| crystal | case | method | remark | C_Q (e²qQ/h) of ¹¹⁵In [MHz] |
|---|---|---|---|---|
| amorphous InGaO_x (In/Ga = 2/1) | In atom (bonded to 6 O; 3.40 Å from the defect) at an O vacancy holding one H (charge +1; as H on metal; the missing O was bonded to 2 In and 1 Ga; nearest metals In at 1.9 Å, Ga at 2.0 Å, In at 2.5 Å, In at 3.4 Å and In at 3.4 Å) | LAK on r²SCAN geometries | such values missed their lab check, which had only other elements; a learned potential made the glass | 122 |